Simulation summary

HfSnS2Se2 [No. 6], biaxially strained by +1.6% in the (100) plane / PET-OMAD-S+D3(BJ) (machine-learned potential) / mean atomic volume: 22.6 A^3/atom